DFT results

r2SCAN+rVV10 predicts that rhombohedral ordered Sn0.5Ge1.5O3 [No. 146] has a hole effective mass mh* harmonically averaged over directions of 0.826 m0, a median energy of optical excitations of 7.713 eV and a mixing enthalpy with respect to R-3 Sn2O3 and R-3 Ge2O3 of 65.39 meV per atom.